Crystal  Space group  Case  Method  Remark  Result
CuAuS4  P2/c  electrons  r2SCAN + spin-orbit coupling  The undoped crystal's own electrons and holes change the coefficient by 10 μV/K or more up to 10¹⁸ per cm³ at 300 K, up to 10¹⁹ at 600 K and up to 10²⁰ at 900 K, and the second set's often at heavier doping and lower temperature too. Those values hang on the gap, and on giving electrons and holes the same relaxation time. r2SCAN usually makes a gap too narrow. HSE06 gives these bands a gap of 0.71 eV  Seebeck coefficient at 300 K (doping 1e+18 per cm³) -365 μV/K; Seebeck coefficient at 300 K (doping 1e+19 per cm³) -282 μV/K; Seebeck coefficient at 300 K (doping 1e+20 per cm³) -167 μV/K; Seebeck coefficient at 300 K (doping 1e+21 per cm³) -54 μV/K
B1 cadmium selenide  -  n-type carriers  HSE06 + spin-orbit coupling  -  Seebeck coefficient at 300 K (doping 1e+18 per cm³) -368 μV/K; Seebeck coefficient at 300 K (doping 1e+19 per cm³) -189 μV/K; Seebeck coefficient at 300 K (doping 1e+20 per cm³) -56 μV/K
SrAg2GeSeS3  No. 1  n-type carriers  r2SCAN + spin-orbit coupling  The undoped crystal's own electrons and holes change the coefficient by 10 μV/K or more up to 10¹⁸ per cm³ at 900 K, and the second set's often at heavier doping and lower temperature too. Those values hang on the gap, and on giving electrons and holes the same relaxation time. r2SCAN usually makes a gap too narrow. HSE06 gives these bands a gap of 1.25 eV  Seebeck coefficient at 300 K (doping 1e+18 per cm³) -331 μV/K; Seebeck coefficient at 300 K (doping 1e+19 per cm³) -156 μV/K; Seebeck coefficient at 300 K (doping 1e+20 per cm³) -70 μV/K
SrCaMgAs2  No. 36  hole-type charge carriers  HSE06 + spin-orbit coupling  -  Seebeck coefficient at 300 K (doping 1e+18 per cm³) 397 μV/K; Seebeck coefficient at 300 K (doping 1e+19 per cm³) 208 μV/K; Seebeck coefficient at 300 K (doping 1e+20 per cm³) 73 μV/K; Seebeck coefficient at 300 K (doping 1e+21 per cm³) 30 μV/K
Ca2B2O5  P21/c  holes  r2SCAN + spin-orbit coupling  -  Seebeck coefficient at 300 K (doping 1e+18 per cm³) 714 μV/K; Seebeck coefficient at 300 K (doping 1e+19 per cm³) 516 μV/K; Seebeck coefficient at 300 K (doping 1e+20 per cm³) 318 μV/K; Seebeck coefficient at 300 K (doping 1e+21 per cm³) 120 μV/K
beta-tin(II) pyrophosphate  No. 2  hole-type charge carriers  r2SCAN + spin-orbit coupling  The holes are so heavy that they may hop rather than move in bands, which the calculation assumes  Seebeck coefficient at 300 K (doping 1e+18 per cm³) 675 μV/K; Seebeck coefficient at 300 K (doping 1e+19 per cm³) 476 μV/K; Seebeck coefficient at 300 K (doping 1e+20 per cm³) 278 μV/K; Seebeck coefficient at 300 K (doping 1e+21 per cm³) 70 μV/K
rocksalt terbium arsenide  -  hole-type charge carriers  HSE06  -  Seebeck coefficient at 300 K (doping 1e+18 per cm³) -6 μV/K; Seebeck coefficient at 300 K (doping 1e+19 per cm³) -6 μV/K; Seebeck coefficient at 300 K (doping 1e+20 per cm³) -5 μV/K; Seebeck coefficient at 300 K (doping 1e+21 per cm³) 13 μV/K
wurtzite indium(III) arsenide  -  n-type carriers  HSE06 + spin-orbit coupling  -  Seebeck coefficient at 300 K (doping 1e+18 per cm³) -95 μV/K; Seebeck coefficient at 300 K (doping 1e+19 per cm³) -32 μV/K
ScWN3  No. 161  n-type carriers  r2SCAN + spin-orbit coupling  -  Seebeck coefficient at 300 K (doping 1e+18 per cm³) -544 μV/K; Seebeck coefficient at 300 K (doping 1e+19 per cm³) -347 μV/K; Seebeck coefficient at 300 K (doping 1e+20 per cm³) -163 μV/K; Seebeck coefficient at 300 K (doping 1e+21 per cm³) -58 μV/K
SrMg2Sb2  No. 164  hole-type charge carriers  r2SCAN + spin-orbit coupling  The undoped crystal's own electrons and holes change the coefficient by 10 μV/K or more up to 10¹⁸ per cm³ at 900 K, and the second set's often at heavier doping and lower temperature too. Those values hang on the gap, and on giving electrons and holes the same relaxation time. r2SCAN usually makes a gap too narrow. HSE06 gives these bands a gap of 1.27 eV  Seebeck coefficient at 300 K (doping 1e+18 per cm³) 440 μV/K; Seebeck coefficient at 300 K (doping 1e+19 per cm³) 246 μV/K; Seebeck coefficient at 300 K (doping 1e+20 per cm³) 90 μV/K; Seebeck coefficient at 300 K (doping 1e+21 per cm³) 26 μV/K
C7H6CuIN4  No. 5  n-type carriers  HSE06 + spin-orbit coupling  The electrons are so heavy that they may hop rather than move in bands, which the calculation assumes  Seebeck coefficient at 300 K (doping 1e+18 per cm³) -775 μV/K; Seebeck coefficient at 300 K (doping 1e+19 per cm³) -576 μV/K; Seebeck coefficient at 300 K (doping 1e+20 per cm³) -377 μV/K; Seebeck coefficient at 300 K (doping 1e+21 per cm³) -167 μV/K
Ba2SrCaSb2O  No. 71  hole-type charge carriers  r2SCAN + spin-orbit coupling  The undoped crystal's own electrons and holes change the coefficient by 10 μV/K or more up to 10¹⁹ per cm³ at 900 K, and the second set's often at heavier doping and lower temperature too. Those values hang on the gap, and on giving electrons and holes the same relaxation time. r2SCAN usually makes a gap too narrow. HSE06 gives these bands a gap of 0.76 eV  Seebeck coefficient at 300 K (doping 1e+18 per cm³) 378 μV/K; Seebeck coefficient at 300 K (doping 1e+19 per cm³) 194 μV/K; Seebeck coefficient at 300 K (doping 1e+20 per cm³) 60 μV/K; Seebeck coefficient at 300 K (doping 1e+21 per cm³) 21 μV/K
RbLiZn2O3  No. 136  hole-type charge carriers  r2SCAN + spin-orbit coupling  -  Seebeck coefficient at 300 K (doping 1e+18 per cm³) 705 μV/K; Seebeck coefficient at 300 K (doping 1e+19 per cm³) 507 μV/K; Seebeck coefficient at 300 K (doping 1e+20 per cm³) 310 μV/K; Seebeck coefficient at 300 K (doping 1e+21 per cm³) 125 μV/K
BaSr2AsN  No. 123  n-type carriers  HSE06 + spin-orbit coupling  -  Seebeck coefficient at 300 K (doping 1e+18 per cm³) -305 μV/K; Seebeck coefficient at 300 K (doping 1e+19 per cm³) -142 μV/K; Seebeck coefficient at 300 K (doping 1e+20 per cm³) -60 μV/K
C8H10K4O13  No. 5  n-type carriers  r2SCAN + spin-orbit coupling  The electrons are so heavy that they may hop rather than move in bands, which the calculation assumes  Seebeck coefficient at 300 K (doping 1e+18 per cm³) -703 μV/K; Seebeck coefficient at 300 K (doping 1e+19 per cm³) -505 μV/K; Seebeck coefficient at 300 K (doping 1e+20 per cm³) -307 μV/K; Seebeck coefficient at 300 K (doping 1e+21 per cm³) -113 μV/K
Sr6TeSe2S3  No. 12  hole-type charge carriers  HSE06 + spin-orbit coupling  -  Seebeck coefficient at 300 K (doping 1e+18 per cm³) 454 μV/K; Seebeck coefficient at 300 K (doping 1e+19 per cm³) 262 μV/K; Seebeck coefficient at 300 K (doping 1e+20 per cm³) 109 μV/K; Seebeck coefficient at 300 K (doping 1e+21 per cm³) 23 μV/K
In6TeO12  No. 148  n-type carriers  r2SCAN + spin-orbit coupling  -  Seebeck coefficient at 300 K (doping 1e+18 per cm³) -296 μV/K; Seebeck coefficient at 300 K (doping 1e+19 per cm³) -122 μV/K; Seebeck coefficient at 300 K (doping 1e+20 per cm³) -32 μV/K
ZnAlON  No. 26  n-type carriers  HSE06 + spin-orbit coupling  -  Seebeck coefficient at 300 K (doping 1e+18 per cm³) -339 μV/K; Seebeck coefficient at 300 K (doping 1e+19 per cm³) -156 μV/K; Seebeck coefficient at 300 K (doping 1e+20 per cm³) -43 μV/K
chalcopyrite lithium aluminum telluride  -  n-type carriers  r2SCAN + spin-orbit coupling  -  Seebeck coefficient at 300 K (doping 1e+18 per cm³) -420 μV/K; Seebeck coefficient at 300 K (doping 1e+19 per cm³) -241 μV/K; Seebeck coefficient at 300 K (doping 1e+20 per cm³) -123 μV/K; Seebeck coefficient at 300 K (doping 1e+21 per cm³) -49 μV/K
Hg3Te2Cl2  No. 199  n-type carriers  r2SCAN + spin-orbit coupling  -  Seebeck coefficient at 300 K (doping 1e+18 per cm³) -520 μV/K; Seebeck coefficient at 300 K (doping 1e+19 per cm³) -324 μV/K; Seebeck coefficient at 300 K (doping 1e+20 per cm³) -142 μV/K; Seebeck coefficient at 300 K (doping 1e+21 per cm³) -36 μV/K
Li2Sr6Cr2ON8  No. 2  n-type carriers  HSE06 + spin-orbit coupling  -  Seebeck coefficient at 300 K (doping 1e+18 per cm³) -600 μV/K; Seebeck coefficient at 300 K (doping 1e+19 per cm³) -402 μV/K; Seebeck coefficient at 300 K (doping 1e+20 per cm³) -212 μV/K; Seebeck coefficient at 300 K (doping 1e+21 per cm³) -81 μV/K
Na2TiGeO5  No. 129  n-type carriers  r2SCAN + spin-orbit coupling  -  Seebeck coefficient at 300 K (doping 1e+18 per cm³) -738 μV/K; Seebeck coefficient at 300 K (doping 1e+19 per cm³) -540 μV/K; Seebeck coefficient at 300 K (doping 1e+20 per cm³) -344 μV/K; Seebeck coefficient at 300 K (doping 1e+21 per cm³) -160 μV/K
Sn2SiF8  No. 12  hole-type charge carriers  r2SCAN + spin-orbit coupling  -  Seebeck coefficient at 300 K (doping 1e+18 per cm³) 739 μV/K; Seebeck coefficient at 300 K (doping 1e+19 per cm³) 541 μV/K; Seebeck coefficient at 300 K (doping 1e+20 per cm³) 343 μV/K; Seebeck coefficient at 300 K (doping 1e+21 per cm³) 148 μV/K
tetragonal perovskite strontium stannate  -  hole-type charge carriers  HSE06 + spin-orbit coupling  -  Seebeck coefficient at 300 K (doping 1e+18 per cm³) 741 μV/K; Seebeck coefficient at 300 K (doping 1e+19 per cm³) 543 μV/K; Seebeck coefficient at 300 K (doping 1e+20 per cm³) 345 μV/K; Seebeck coefficient at 300 K (doping 1e+21 per cm³) 155 μV/K
chalcopyrite ZnSiSb2  -  n-type carriers  r2SCAN + spin-orbit coupling  The undoped crystal's own electrons and holes change the coefficient by 10 μV/K or more up to 10¹⁹ per cm³ at 900 K, and the second set's often at heavier doping and lower temperature too. Those values hang on the gap, and on giving electrons and holes the same relaxation time. r2SCAN usually makes a gap too narrow. HSE06 gives these bands a gap of 1.02 eV  Seebeck coefficient at 300 K (doping 1e+18 per cm³) -478 μV/K; Seebeck coefficient at 300 K (doping 1e+19 per cm³) -292 μV/K; Seebeck coefficient at 300 K (doping 1e+20 per cm³) -145 μV/K; Seebeck coefficient at 300 K (doping 1e+21 per cm³) -48 μV/K
Y3MgAlS7  No. 173  n-type carriers  r2SCAN + spin-orbit coupling  -  Seebeck coefficient at 300 K (doping 1e+18 per cm³) -647 μV/K; Seebeck coefficient at 300 K (doping 1e+19 per cm³) -449 μV/K; Seebeck coefficient at 300 K (doping 1e+20 per cm³) -255 μV/K; Seebeck coefficient at 300 K (doping 1e+21 per cm³) -77 μV/K
C6H6AgBF4N4  No. 7  n-type carriers  r2SCAN + spin-orbit coupling  -  Seebeck coefficient at 300 K (doping 1e+18 per cm³) -685 μV/K; Seebeck coefficient at 300 K (doping 1e+19 per cm³) -487 μV/K; Seebeck coefficient at 300 K (doping 1e+20 per cm³) -287 μV/K; Seebeck coefficient at 300 K (doping 1e+21 per cm³) -87 μV/K
Ca6GaN5  No. 193  n-type carriers  r2SCAN + spin-orbit coupling  The undoped crystal's own electrons and holes change the coefficient by 10 μV/K or more up to 10¹⁸ per cm³ at 900 K, and the second set's often at heavier doping and lower temperature too. Those values hang on the gap, and on giving electrons and holes the same relaxation time. r2SCAN usually makes a gap too narrow. HSE06 gives these bands a gap of 1.63 eV  Seebeck coefficient at 300 K (doping 1e+18 per cm³) -372 μV/K; Seebeck coefficient at 300 K (doping 1e+19 per cm³) -185 μV/K; Seebeck coefficient at 300 K (doping 1e+20 per cm³) -57 μV/K
Ba5Au2O8  No. 139  hole-type charge carriers  HSE06 + spin-orbit coupling  -  Seebeck coefficient at 300 K (doping 1e+18 per cm³) 621 μV/K; Seebeck coefficient at 300 K (doping 1e+19 per cm³) 423 μV/K; Seebeck coefficient at 300 K (doping 1e+20 per cm³) 233 μV/K; Seebeck coefficient at 300 K (doping 1e+21 per cm³) 89 μV/K
CsH5P2O6  No. 15  n-type carriers  HSE06 + spin-orbit coupling  -  Seebeck coefficient at 300 K (doping 1e+18 per cm³) -574 μV/K; Seebeck coefficient at 300 K (doping 1e+19 per cm³) -377 μV/K; Seebeck coefficient at 300 K (doping 1e+20 per cm³) -192 μV/K; Seebeck coefficient at 300 K (doping 1e+21 per cm³) -71 μV/K
GeO (germanium(II) oxide)  No. 31  n-type carriers  HSE06 + spin-orbit coupling  -  Seebeck coefficient at 300 K (doping 1e+18 per cm³) -508 μV/K; Seebeck coefficient at 300 K (doping 1e+19 per cm³) -314 μV/K; Seebeck coefficient at 300 K (doping 1e+20 per cm³) -141 μV/K; Seebeck coefficient at 300 K (doping 1e+21 per cm³) -34 μV/K
SrThBr6  No. 51  n-type carriers  HSE06 + spin-orbit coupling  -  Seebeck coefficient at 300 K (doping 1e+18 per cm³) -552 μV/K; Seebeck coefficient at 300 K (doping 1e+19 per cm³) -355 μV/K; Seebeck coefficient at 300 K (doping 1e+20 per cm³) -168 μV/K